DFT results

r²SCAN run on monoclinic CrCsP2S7 (C2), at 600 K finished: phonon frequency at 50% of cumulative κ_lat (grain size 100 nm) = 64 1/cm, phonon frequency at 90% of cumulative κ_lat (grain size 100 nm) = 255 1/cm
r²SCAN run on strontianite (strontium carbonate) (Pnma), at 600 K finished: phonon frequency at 50% of cumulative κ_lat (grain size 100 nm) = 85 1/cm, phonon frequency at 90% of cumulative κ_lat (grain size 100 nm) = 852 1/cm
r2SCAN+U run on rhombohedral iron orthosilicate (R-3), at 600 K finished: phonon frequency at 50% of cumulative κ_lat (grain size 100 nm) = 113 1/cm, phonon frequency at 90% of cumulative κ_lat (grain size 100 nm) = 306 1/cm
r²SCAN run on orthorhombic PbRaSi2O6 (Cmcm), at 300 K finished: phonon frequency at 50% of cumulative κ_lat (grain size 100 nm) = 83 1/cm
r²SCAN run on triclinic AgRu2P4O14 (P-1), at 300 K finished: phonon frequency at 50% of cumulative κ_lat (grain size 100 nm) = 136 1/cm
r²SCAN run on Li2CN2 (I4/mmm), at 600 K finished: phonon frequency at 90% of cumulative κ_lat (grain size 100 nm) = 306 1/cm
r²SCAN run on orthorhombic CaB5O7F3 (Cmc21), at 600 K finished: phonon frequency at 50% of cumulative κ_lat (grain size 100 nm) = 95 1/cm, phonon frequency at 90% of cumulative κ_lat (grain size 100 nm) = 720 1/cm
r2SCAN+U run on Sr2CoNbO6 (Fm-3m), at 600 K finished: phonon frequency at 50% of cumulative κ_lat (grain size 100 nm) = 164 1/cm, phonon frequency at 90% of cumulative κ_lat (grain size 100 nm) = 403 1/cm
r²SCAN run on rhombohedral rhodium(III) sulfate (R-3), at 300 K finished: phonon frequency at 50% of cumulative κ_lat (grain size 100 nm) = 67 1/cm, phonon frequency at 90% of cumulative κ_lat (grain size 100 nm) = 197 1/cm
r²SCAN run on silicon-III, at 600 K finished: phonon frequency at 50% of cumulative κ_lat (grain size 100 nm) = 124 1/cm, phonon frequency at 90% of cumulative κ_lat (grain size 100 nm) = 318 1/cm
r²SCAN run on orthorhombic BaNaP3O9 (P212121), at 300 K finished: phonon frequency at 90% of cumulative κ_lat (grain size 100 nm) = 120 1/cm
r²SCAN run on Ba2EuTaO6 (R-3), at 300 K finished: phonon frequency at 50% of cumulative κ_lat (grain size 100 nm) = 107 1/cm, phonon frequency at 90% of cumulative κ_lat (grain size 100 nm) = 334 1/cm
r2SCAN+rVV10 run on Ca3PI3 (I4132), at 300 K finished: phonon frequency at 50% of cumulative κ_lat (grain size 100 nm) = 29 1/cm, phonon frequency at 90% of cumulative κ_lat (grain size 100 nm) = 86 1/cm
r2SCAN+U run on monoclinic SrMo3O14P2 (P21/m), at 300 K finished: phonon frequency at 50% of cumulative κ_lat (grain size 100 nm) = 63 1/cm
r²SCAN run on triclinic Nd2CuS2O14Te2 (P-1), at 300 K finished: phonon frequency at 90% of cumulative κ_lat (grain size 100 nm) = 246 1/cm
r²SCAN run on rhombohedral Tc2SrO8 (R-3), at 300 K finished: phonon frequency at 90% of cumulative κ_lat (grain size 100 nm) = 335 1/cm